Relaxed structures from a DFT study of interstitial Be at the threading screw (c-type) dislocation in AlN (P63mc)

They can include metastable forms and reference structures, such as a clean host or a free molecule. Learned potentials proposed many of the starting structures, and made any amorphous part.

The defect in the dipole's cell (Al336BeN336, charge -2), relaxed in r2SCAN:
673
Lattice="17.0646 -18.8737 2.4891 20.2065 18.8737 -2.4891 0 0 9.9566" pbc="T T T"
N 26.637 11.664 -1.441
N 15.848 14.362 -1.373
N 17.379 11.696 -1.347
N 23.551 11.703 -1.256
N 20.459 11.71 -1.224
N 18.913 14.425 -1.147
N 22.014 14.416 -1.094
Al 14.23 9.903 -1.016
Al 26.667 9.874 -0.881
Al 15.799 12.569 -0.851
N 20.458 17.124 -0.868
Al 15.791 7.243 -0.806
Al 17.347 9.906 -0.766
Al 25.089 7.208 -0.724
Al 20.444 9.908 -0.655
Al 23.553 9.904 -0.694
Al 18.901 12.607 -0.651
Al 25.125 12.587 -0.706
Al 18.88 7.208 -0.623
Al 21.982 7.213 -0.595
Al 22.012 12.601 -0.602
Al 17.34 15.301 -0.581
Al 17.312 4.514 -0.512
Al 23.514 4.526 -0.458
Al 20.412 4.516 -0.414
Al 20.464 15.295 -0.446
Al 15.765 1.821 -0.224
Al 18.856 1.823 -0.158
Al 25.004 1.839 -0.201
N 4.926 4.531 -0.155
Al 21.941 1.823 -0.141
Al 1.833 0.891 0.022
Al 4.92 0.896 0.02
N 9.294 2.152 0.046
N 7.977 4.661 0.047
Al 32.865 0.875 0.059
Al 36.006 0.878 0.051
Al 7.948 0.962 0.15
N 32.827 4.471 0.131
Al 17.294 -0.871 0.161
Al 20.415 -0.87 0.155
Al 23.534 -0.865 0.214
Al 14.14 -0.876 0.307
N 28.22 -1.909 0.396
Al 26.648 -0.899 0.438
Al 6.477 3.609 0.422
N 9.595 7.251 0.391
Al 15.761 -3.574 0.545
Al 25.084 -3.566 0.624
Al 10.996 1.478 0.561
N 11.135 4.573 0.556
N 11.154 9.921 0.56
N 29.785 -4.507 0.705
N 29.69 4.412 0.664
Al 31.329 3.445 0.786
Al 9.453 3.799 0.821
Al 7.987 6.372 0.786
N 12.707 7.235 0.765
Al 26.621 -6.29 0.94
Al 12.679 -3.6 0.865
N 28.184 7.159 0.883
N 14.26 9.917 0.884
N 7.959 -4.527 0.999
Al 28.144 -3.657 1.037
N 12.789 1.986 1.002
N 26.633 9.862 1.019
N 15.816 12.609 1.045
N 31.368 -1.892 1.063
N 9.517 -1.829 1.059
N 14.283 4.584 1.103
N 15.813 7.233 1.093
N 17.361 9.916 1.132
Al 11.129 -6.312 1.173
N 26.575 4.497 1.185
Al 11.111 6.328 1.17
N 25.061 7.196 1.171
N 20.443 9.911 1.245
N 23.535 9.905 1.206
N 18.909 12.624 1.248
N 25.096 12.595 1.196
Al 9.57 -9.01 1.306
Al 29.741 -6.293 1.293
N 4.906 -4.474 1.299
Be 29.77 -1.582 1.252
Al 29.78 6.229 1.254
N 18.886 7.198 1.276
N 21.972 7.202 1.306
Al 12.672 9.014 1.327
N 22.001 12.614 1.298
N 17.362 15.334 1.314
Al 9.551 -3.651 1.438
N 17.318 4.484 1.388
N 23.496 4.499 1.444
Al 8.013 -6.315 1.525
N 6.46 -1.769 1.46
N 34.39 -1.721 1.522
Al 12.682 3.695 1.542
N 20.407 4.489 1.487
Al 28.223 8.964 1.457
Al 14.231 11.699 1.472
N 20.464 15.317 1.452
Al 31.325 -3.657 1.568
N 3.369 -1.759 1.608
N 27.953 1.765 1.578
Al 14.227 6.356 1.594
Al 15.785 9.021 1.629
Al 26.657 11.65 1.643
N 15.69 1.762 1.673
N 18.832 1.781 1.74
N 24.951 1.804 1.698
Al 28.14 3.643 1.697
Al 26.636 6.313 1.666
Al 25.096 8.995 1.722
Al 17.346 11.702 1.732
Al 15.791 14.389 1.698
N 21.923 1.787 1.761
Al 17.314 6.307 1.841
Al 18.886 9.003 1.807
Al 21.99 9.008 1.842
Al 23.559 11.698 1.822
Al 6.487 -3.598 1.855
Al 10.886 -0.954 1.853
N 1.815 0.935 1.921
N 4.905 0.943 1.923
N 35.967 0.943 1.943
Al 20.42 6.309 1.947
Al 23.525 6.317 1.9
Al 20.449 11.705 1.852
Al 18.897 14.404 1.927
Al 3.376 -3.587 2.024
N 7.919 0.956 2.003
N 32.732 1.044 2.003
Al 15.726 3.62 1.972
Al 25.049 3.638 2.048
Al 22.017 14.395 1.983
Al 7.99 -0.878 2.096
N 17.294 -0.92 2.056
N 20.418 -0.91 2.057
N 23.538 -0.908 2.122
Al 32.782 -0.88 2.112
Al 18.842 3.613 2.133
N 14.115 -0.929 2.215
N 10.801 0.764 2.167
Al 21.949 3.619 2.156
Al 20.468 17.082 2.209
N 18.887 -14.362 2.281
N 18.872 -3.596 2.317
N 21.988 -3.59 2.348
Al 1.822 -0.898 2.309
Al 4.94 -0.899 2.263
N 26.636 -0.908 2.319
Al 35.961 -0.897 2.292
Al 29.134 0.591 2.343
Al 13.964 1.018 2.321
N 6.484 3.641 2.328
N 15.764 -14.369 2.356
N 15.754 -3.609 2.442
Al 17.245 0.925 2.404
Al 20.372 0.925 2.445
Al 26.401 0.928 2.42
N 17.327 -11.684 2.486
N 20.437 -11.659 2.464
N 18.881 -8.976 2.524
N 17.323 -6.293 2.519
N 20.433 -6.274 2.476
N 25.104 -3.587 2.527
Al 23.449 0.933 2.467
N 23.528 -11.611 2.589
N 15.774 -9.013 2.629
N 21.986 -8.95 2.565
N 23.548 -6.268 2.586
Al 3.378 1.792 2.61
N 14.204 -11.693 2.659
N 14.222 -6.369 2.71
N 12.68 -3.76 2.744
Al 18.849 -1.764 2.732
Al 6.457 1.795 2.695
Al 34.411 1.792 2.668
N 9.576 3.685 2.669
N 31.292 3.679 2.704
N 8.033 6.343 2.684
Al 17.342 -15.288 2.81
Al 20.446 -15.285 2.801
N 25.102 -8.954 2.753
N 26.655 -6.282 2.841
Al 21.969 -1.763 2.763
Al 15.724 -1.744 2.803
N 29.72 -1.059 2.781
N 12.641 -9.019 2.874
N 28.197 -3.64 2.935
Al 25.081 -1.757 2.918
Al 9.549 1.8 2.911
Al 4.933 4.498 2.919
Al 14.237 -15.3 2.951
Al 18.894 -12.589 3
N 11.067 -11.715 2.966
Al 17.322 -4.468 3.012
Al 20.424 -4.459 2.968
Al 15.789 -12.596 3.094
Al 21.987 -12.572 3.051
Al 17.345 -9.898 3.136
Al 20.437 -9.873 3.106
Al 18.885 -7.172 3.094
Al 21.979 -7.155 3.131
N 11.087 -6.329 3.07
Al 23.529 -4.456 3.074
N 11.153 6.304 3.068
Al 23.522 -9.846 3.229
N 9.532 -9.015 3.203
Al 15.8 -7.217 3.21
N 29.779 -6.271 3.194
Al 14.26 -4.569 3.226
Al 8.017 4.516 3.172
Al 32.902 4.53 3.167
N 29.733 6.286 3.158
N 12.707 8.998 3.227
Al 12.672 -12.609 3.329
Al 14.234 -9.903 3.309
Al 25.075 -7.167 3.317
N 9.425 -3.766 3.318
Al 12.765 -2.017 3.325
Al 28.177 -1.836 3.332
Al 31.367 1.961 3.279
N 7.957 -6.349 3.425
Al 26.608 -4.49 3.365
N 12.711 3.593 3.398
N 28.187 8.974 3.358
N 14.267 11.691 3.37
Al 26.632 -9.853 3.485
Al 12.679 -7.219 3.475
N 31.332 -3.562 3.462
N 28.045 3.776 3.544
N 14.259 6.306 3.484
Al 9.572 7.205 3.468
N 15.812 9 3.527
N 26.639 11.67 3.542
Al 11.12 -9.921 3.604
Al 28.186 -7.169 3.618
N 11.03 -1.507 3.563
N 26.586 6.347 3.564
N 25.072 9.006 3.621
Al 11.122 9.903 3.64
N 17.377 11.69 3.628
N 15.855 14.367 3.586
Al 11.112 -4.51 3.652
Al 11.127 4.468 3.654
Al 29.744 4.513 3.74
N 17.343 6.281 3.739
N 18.905 8.989 3.706
N 21.991 8.999 3.743
N 23.551 11.709 3.722
Al 9.569 -7.219 3.817
Al 29.735 -4.494 3.79
N 6.437 -3.577 3.764
N 29.607 1.433 3.819
N 20.432 6.287 3.846
N 23.516 6.296 3.8
N 20.461 11.704 3.753
N 18.925 14.409 3.827
N 3.352 -3.565 3.924
N 15.775 3.568 3.862
Al 12.66 7.198 3.851
N 22.022 14.415 3.884
N 7.963 -0.866 3.955
N 32.846 -0.795 4.014
N 18.866 3.584 4.029
N 25.044 3.605 3.95
Al 28.212 7.195 3.951
Al 14.225 9.895 3.964
Al 7.978 -4.59 4.125
Al 9.376 -2.048 4.085
Al 31.222 -1.779 4.134
N 21.957 3.588 4.054
Al 26.664 9.882 4.098
Al 15.799 12.572 4.119
N 20.485 17.113 4.11
N 1.819 -0.87 4.208
N 4.915 -0.867 4.164
N 35.977 -0.863 4.188
Al 14.158 4.487 4.162
Al 15.769 7.206 4.17
Al 17.339 9.895 4.21
N 14.055 0.836 4.257
N 17.272 0.881 4.293
N 20.396 0.893 4.342
N 26.511 0.903 4.267
Al 27.919 2.078 4.325
Al 26.578 4.623 4.299
Al 25.073 7.237 4.256
Al 20.441 9.904 4.323
Al 23.547 9.913 4.285
Al 18.903 12.596 4.326
Al 25.128 12.595 4.273
Al 4.92 -4.491 4.378
N 23.488 0.899 4.364
Al 18.87 7.2 4.353
Al 21.975 7.213 4.384
Al 22.012 12.602 4.376
Al 17.358 15.276 4.396
N 3.414 1.823 4.509
N 34.523 1.856 4.55
Al 17.283 4.501 4.466
Al 23.507 4.525 4.521
Al 20.472 15.288 4.531
Al 6.494 -1.789 4.57
N 18.881 -1.795 4.634
Al 34.378 -1.779 4.581
N 6.548 1.826 4.599
Al 20.402 4.511 4.564
N 17.331 -15.248 4.709
N 20.442 -15.247 4.701
Al 3.384 -1.794 4.686
N 15.789 -1.824 4.705
N 22.009 -1.787 4.665
Al 15.645 1.799 4.676
N 14.214 -15.232 4.843
N 25.172 -1.774 4.821
Al 12.261 1.27 4.817
Al 18.816 1.815 4.804
Al 21.936 1.827 4.844
Al 25.026 1.846 4.815
N 9.747 1.908 4.774
N 4.96 4.519 4.822
N 18.893 -12.565 4.9
N 17.33 -4.5 4.912
N 20.444 -4.477 4.869
N 15.778 -12.567 4.992
N 21.998 -12.549 4.952
N 17.343 -9.889 5.035
N 20.447 -9.864 5.007
N 18.892 -7.18 4.995
N 22.002 -7.161 5.033
N 23.572 -4.466 4.977
Al 1.864 0.895 4.997
Al 4.98 0.891 5.006
Al 36.05 0.899 5.005
Al 17.338 -17.08 5.104
N 23.551 -9.849 5.128
N 15.798 -7.231 5.108
N 14.261 -4.623 5.124
Al 17.317 -0.869 5.138
Al 20.427 -0.868 5.134
Al 8.193 0.95 5.071
Al 33.041 0.938 5.132
N 31.669 2.147 5.095
N 8.08 4.541 5.063
N 32.951 4.655 5.062
N 12.658 -12.539 5.216
N 14.221 -9.884 5.206
N 25.115 -7.165 5.216
N 12.891 -2.108 5.162
Al 23.554 -0.86 5.201
N 26.69 -4.469 5.261
N 28.412 -1.735 5.262
Al 14.25 -0.939 5.302
Al 15.794 -14.389 5.439
Al 18.897 -14.386 5.359
N 26.665 -9.86 5.384
N 12.654 -7.229 5.376
Al 18.878 -3.563 5.393
Al 21.988 -3.556 5.427
Al 26.722 -0.836 5.399
Al 6.511 3.592 5.412
N 9.616 7.223 5.364
Al 20.443 -11.675 5.541
N 11.092 -9.906 5.505
N 28.226 -7.176 5.516
Al 15.774 -3.59 5.508
Al 11.229 -1.218 5.525
N 11.156 9.908 5.538
Al 17.349 -11.691 5.564
Al 18.892 -8.974 5.601
Al 21.986 -8.957 5.646
Al 17.339 -6.278 5.593
Al 20.436 -6.258 5.555
N 11.09 -4.54 5.556
Al 25.101 -3.546 5.616
Al 29.936 1.585 5.61
N 11.22 4.516 5.562
N 29.739 4.496 5.631
Al 14.244 -11.68 5.727
Al 23.53 -11.658 5.676
Al 15.803 -9.005 5.708
N 9.534 -7.221 5.717
Al 23.54 -6.252 5.666
N 29.799 -4.496 5.683
Al 9.614 3.548 5.736
N 12.712 7.218 5.748
Al 25.086 -8.962 5.832
Al 14.262 -6.356 5.799
Al 31.482 3.839 5.827
Al 8.032 6.306 5.753
Al 26.642 -6.264 5.918
Al 12.757 -3.752 5.903
N 9.444 -1.899 5.909
N 28.181 7.189 5.855
N 14.261 9.902 5.862
Al 12.68 -9.009 5.951
N 7.986 -4.535 6.024
Al 28.213 -3.545 5.989
N 31.411 -1.842 6.034
N 26.64 9.888 5.999
N 15.838 12.566 6.018
Al 11.126 -11.694 6.05
Al 11.125 -6.318 6.131
N 14.289 4.52 6.057
Al 11.124 6.29 6.141
N 15.815 7.215 6.065
N 17.367 9.898 6.108
N 28.122 1.919 6.159
N 26.589 4.547 6.194
Al 29.774 6.283 6.242
N 25.066 7.212 6.156
N 20.449 9.907 6.224
N 23.538 9.912 6.186
N 18.918 12.612 6.228
N 25.106 12.609 6.173
Al 9.572 -9.003 6.279
Al 29.741 -6.283 6.278
N 4.915 -4.464 6.278
N 18.893 7.194 6.253
N 21.98 7.199 6.285
Al 12.674 9.001 6.305
N 22.008 12.615 6.276
N 17.384 15.304 6.301
N 17.338 4.491 6.367
N 23.516 4.489 6.419
Al 28.224 8.984 6.437
Al 14.238 11.685 6.445
N 20.474 15.313 6.431
Al 8.021 -6.322 6.518
Al 9.585 -3.623 6.466
Al 31.334 -3.637 6.518
N 34.447 -1.769 6.482
N 6.509 -1.733 6.473
N 12.862 1.794 6.544
Al 12.724 3.639 6.54
N 20.426 4.487 6.465
Al 14.233 6.318 6.54
N 3.391 -1.757 6.589
Al 29.909 -0.992 6.581
N 15.844 1.776 6.574
Al 15.786 9.006 6.601
Al 26.676 11.682 6.619
N 18.883 1.78 6.708
N 21.981 1.784 6.742
N 25.106 1.777 6.705
Al 28.153 3.651 6.657
Al 26.643 6.343 6.666
Al 25.101 9.011 6.703
Al 17.36 11.679 6.71
Al 15.831 14.326 6.681
Al 6.502 -3.582 6.831
Al 17.322 6.308 6.819
Al 18.893 8.997 6.785
Al 21.997 9.007 6.82
Al 20.458 11.7 6.831
Al 23.568 11.705 6.8
N 1.871 0.934 6.896
N 4.976 0.944 6.9
N 36.086 0.937 6.905
Al 15.765 3.613 6.934
Al 20.428 6.306 6.925
Al 23.535 6.314 6.875
Al 18.915 14.391 6.908
N 17.379 -17.045 6.997
Al 3.384 -3.585 7.004
N 17.321 -0.921 7.047
N 20.442 -0.911 7.036
N 33.163 0.906 6.973
N 8.182 1.023 6.989
Al 25.079 3.63 7.028
Al 22.027 14.395 6.961
Al 8.148 -0.899 7.065
N 23.574 -0.912 7.097
Al 32.901 -0.915 7.12
N 30.375 0.738 7.08
Al 18.863 3.613 7.104
Al 21.97 3.617 7.137
N 14.222 -0.952 7.181
Al 4.97 -0.897 7.247
Al 11.651 0.498 7.202
Al 20.476 17.08 7.184
N 15.8 -14.352 7.339
N 18.909 -14.361 7.259
N 18.883 -3.598 7.294
N 21.999 -3.589 7.326
Al 1.844 -0.9 7.286
N 26.757 -0.915 7.298
Al 35.995 -0.901 7.255
Al 14.388 0.892 7.293
N 6.51 3.645 7.307
N 20.453 -11.664 7.443
N 15.768 -3.621 7.414
Al 17.335 0.925 7.39
Al 20.42 0.924 7.42
Al 23.536 0.931 7.436
Al 26.727 0.988 7.394
N 17.345 -11.674 7.464
N 18.891 -8.976 7.502
N 21.998 -8.961 7.545
N 17.332 -6.293 7.496
N 20.441 -6.277 7.455
N 25.118 -3.578 7.51
N 14.242 -11.636 7.628
N 23.558 -11.65 7.572
N 15.787 -8.993 7.607
N 23.555 -6.268 7.565
Al 3.423 1.792 7.584
Al 6.543 1.787 7.63
N 9.623 3.722 7.638
N 8.041 6.366 7.643
N 25.109 -8.967 7.729
N 14.226 -6.349 7.699
Al 18.873 -1.769 7.713
Al 21.995 -1.76 7.741
N 11.11 -1.167 7.715
Al 34.593 1.787 7.686
Al 31.694 1.855 7.685
N 31.367 3.693 7.677
Al 17.365 -15.284 7.79
Al 20.469 -15.286 7.777
N 26.658 -6.296 7.812
N 12.687 -3.732 7.784
Al 15.76 -1.78 7.815
Al 14.263 -15.265 7.913
N 12.649 -9.003 7.854
Al 20.434 -4.461 7.946
N 28.216 -3.655 7.882
Al 25.139 -1.73 7.877
Al 4.946 4.493 7.902
Al 18.906 -12.588 7.978
Al 22.001 -12.583 8.033
N 11.086 -11.681 7.959
N 11.087 -6.32 8.034
Al 17.333 -4.473 7.988
N 11.158 6.35 8.039
Al 15.805 -12.578 8.066
Al 17.353 -9.89 8.115
Al 20.444 -9.876 8.085
Al 18.891 -7.173 8.072
Al 21.986 -7.161 8.109
Al 23.54 -4.451 8.052
Al 8.026 4.552 8.111
N 29.725 6.23 8.145
Al 23.535 -9.87 8.204
N 9.534 -8.995 8.181
Al 15.807 -7.202 8.193
N 29.779 -6.291 8.175
Al 14.271 -4.544 8.233
Al 12.663 -1.911 8.198
Al 9.57 1.978 8.186
Al 32.934 4.516 8.199
N 12.71 9.015 8.205
Al 12.731 -12.51 8.322
Al 14.252 -9.87 8.29
Al 25.078 -7.177 8.291
Al 26.62 -4.502 8.317
N 28.189 8.955 8.339
N 14.27 11.693 8.345
N 7.99 -6.296 8.412
N 31.407 -3.691 8.41
N 9.547 -3.583 8.365
N 29.878 -1.298 8.4
N 12.808 3.811 8.407
N 14.293 6.366 8.44
Al 9.567 7.225 8.445
Al 26.637 -9.874 8.46
Al 12.681 -7.207 8.45
Al 28.199 -1.918 8.483
N 15.822 9.02 8.502
Al 11.123 -9.894 8.587
Al 28.185 -7.181 8.597
Al 11.138 -4.529 8.647
N 28.098 3.525 8.559
Al 11.136 4.561 8.63
N 26.613 6.289 8.559
N 25.08 8.988 8.6
Al 11.12 9.905 8.617
N 6.458 -3.554 8.724
N 11.261 1.353 8.707
Al 29.765 4.426 8.724
N 17.353 6.294 8.722
N 18.909 8.994 8.686
N 21.993 8.999 8.72
Al 9.577 -7.205 8.806
Al 29.759 -4.508 8.755
N 15.803 3.586 8.842
N 20.438 6.29 8.824
N 23.52 6.292 8.773
Al 12.675 7.224 8.821
N 3.365 -3.563 8.903
Al 29.947 0.524 8.879
N 25.034 3.592 8.919
Al 28.221 7.169 8.943
N 32.891 -0.897 9.001
N 8.09 -0.829 8.973
N 18.882 3.586 9.004
N 21.962 3.589 9.035
Al 8.039 -4.498 9.072
Al 9.777 -1.765 9.066
N 4.941 -0.865 9.142
N 14.335 0.86 9.134
Al 12.916 2.073 9.119
Al 31.385 -1.984 9.189
N 1.826 -0.871 9.187
N 35.988 -0.871 9.158
Al 14.269 4.625 9.178
N 17.334 0.892 9.292
N 20.408 0.89 9.318
N 23.475 0.885 9.326
N 26.498 0.871 9.306
Al 26.627 4.516 9.253
Al 4.943 -4.478 9.353
Al 6.56 -1.782 9.513
N 3.368 1.826 9.482
N 6.432 1.854 9.519
N 18.864 -1.798 9.613
N 21.991 -1.793 9.643
Al 34.415 -1.801 9.571
N 31.319 1.729 9.573
Al 28.041 1.792 9.639
N 34.443 1.809 9.585
N 17.355 -15.248 9.692
N 20.463 -15.247 9.678
Al 3.4 -1.793 9.662
N 15.724 -1.81 9.714
N 14.245 -15.246 9.822
N 20.434 -4.478 9.847
N 25.126 -1.8 9.783
N 18.897 -12.562 9.878
N 22.002 -12.553 9.933
N 17.314 -4.492 9.891
N 15.783 -12.561 9.967
N 17.337 -9.881 10.015
N 20.443 -9.864 9.986
N 18.883 -7.177 9.974
N 21.994 -7.163 10.009
N 23.554 -4.476 9.953
Al 17.402 -17.083 10.086
N 23.545 -9.849 10.102
N 15.779 -7.207 10.09
N 14.214 -4.547 10.12
N 12.571 -1.867 10.095
N 12.676 -12.551 10.223
N 14.219 -9.881 10.19
N 25.099 -7.178 10.191
N 26.65 -4.525 10.219
Al 18.913 -14.383 10.337
Al 15.812 -14.38 10.41
N 26.662 -9.851 10.359
N 12.644 -7.222 10.35
Al 18.869 -3.563 10.373
Al 21.978 -3.56 10.403
Al 17.351 -11.686 10.542
Al 20.445 -11.675 10.52
N 11.087 -9.917 10.486
N 28.218 -7.18 10.498
Al 20.43 -6.259 10.532
N 11.07 -4.545 10.537
Al 23.532 -11.653 10.646
Al 18.889 -8.972 10.58
Al 21.982 -8.957 10.621
Al 17.331 -6.271 10.576
Al 23.53 -6.258 10.641
Al 14.254 -11.677 10.72
Al 15.796 -8.991 10.689
N 9.536 -7.223 10.705
Al 25.078 -8.966 10.808
Al 14.234 -6.315 10.774
Al 12.676 -9.007 10.931
Al 11.118 -11.714 11.027
N 17.338 -17.055 11.987
